Computed values

With PBEsol, we obtain for the band of the Hf-Cl stretch of Cl bonded to Hf (the lower in wavenumber of 2 such; one mode per cell) at the reacting site after the step Si-O-H* + HfCl4 → Si-O-HfCl3* + HCl (earlier: SiCl4 binds at O-H and loses Cl as HCl, then H2O replaces the grafted group's Cl with OH, releasing HCl (three times)) on hydroxylated α-cristobalite SiO₂(101) (single silanols, 4.9 OH/nm²) (1.6 nm² cell) (remark: not checked against measurements; the product may have lower forms; less sure, as it couples to atoms that were held; rough, from few k-points) an IR intensity per cell summed over both in-plane directions of 8.7 km/mol.